DFT results

* gaseous SbCl2(NiPr2)⁺, doublet, cation of: dichloro(diisopropylamido)antimony: ωB97X-D3(BJ) (remark: the ion is at best metastable) Sb–Cl interatomic distance (central atom to ligand) 2.295 angstrom, Sb–N separation 2.153 angstrom, chlorine–antimony–chlorine angle 98 degrees, smallest angle between Sb–Cl and Sb–N bonds at the same Sb atom 90 degrees, widest Cl–Sb–N angle 91 degrees